Computed values

Q: What does r²SCAN+rVV10 give for CuMnTe4 in P2/m?
A: The states at the Fermi level is 0.48 per eV per atom.